| Compound | Space group | System | Theory | Result |
|---|---|---|---|---|
| Ti5Te8 | C2/m | spin polarisation off | DFT (r2SCAN) | ΔE_f -0.84 eV/atom |
| AuPd2Mg | I4/mmm | neutral Pd-site vacancy (VPd) | r2SCAN with the RPA's correction | formation energy of a neutral Pd vacancy including the random phase approximation correction 1.41 eV |